Computed values

When the Li3Nb2VO6(0 0 1) surface [Cmcm, No. 63] is calculated with DFT (r2SCAN), the surface energy per unit area is 1.22 J/m².

We ran r²SCAN+rVV10 on CsPd2AlGe [P4/nmm, No. 129] and found that its shear modulus G is 13 GPa and its Young's modulus E is 34 GPa.

We ran vdW-DF-cx on Rb3Rh2I9 [P63/mmc, No. 194] and found that its net magnetization is 0.00 Bohr magnetons per atom.

When the TaGaSi(1 3 1) surface [Cmcm, No. 63] is calculated with DFT (r2SCAN), the E_vac − EF is 4.49 eV.

When LiHgBO3 [P3] is calculated with DFT (r2SCAN), the net magnetization is 0.00 Bohr magnetons per atom.

In experiments on Ti3SiC2 (P63/mmc), the work function is 5.07 eV. We ran DFT (r2SCAN) on the (10-12) surface plane of Ti3SiC2 (titanium silicocarbide) [P63/mmc, No. 194] and found that its E_vac − EF is 3.49 eV.

When ScAlN2 [Pna21] is calculated with r²SCAN+rVV10, the formation energy from the elements is -1.78 eV atom⁻¹.

We ran PBE0 on CrV5F24 [P-1] and found that its formation energy from the elements is -3.00 eV atom⁻¹.

When the (100) surface of Sr4GeTe2 [Cc] is calculated with r²SCAN+rVV10 (remark: may be polar), the surface energy per unit area is 0.71 J/m².

When the HfTi4N5(01-18) surface [R-3m, No. 166] is calculated with DFT (r2SCAN), the surface energy per unit area is 1.76 J/m².

We ran DFT (r2SCAN) on Mn2Fe9Hg3 [P4/mmm, No. 123] and found that its calculated density is 9.82 g/cc, its energy above the convex hull of competing phases is 68 meV per atom, its atomization energy per atom is 3.49 eV atom⁻¹ and its DOS(EF) is 0.69 per eV per atom.

When SiTeS [P21/c, No. 14] is calculated with DFT (r2SCAN), the ε∞ (r2SCAN) is 5.71.

We ran DFT (r2SCAN) on Co6GaB2 [Immm] and found that its cell volume per atom is 9.6 Å3/atom.

We ran DFT (r2SCAN) on the Cr2VBO6(0 0 1) surface [Pna21, No. 33] and found that its surface energy per unit area is 1.62 J/m².

When the (331) surface of Ta3WNi2N [Fd-3m] (no spin) is calculated with DFT (PBEsol), the surface energy per unit area is 3.30 J/m².

When Zn3Si7P6 [I-43m] is calculated with DFT (r2SCAN), the calculated density is 2.93 g/cc, the energy above the convex hull of competing phases is 561 meV per atom, the atomization energy per atom is 3.33 eV atom⁻¹ and the DOS(EF) is 0.48 per eV per atom.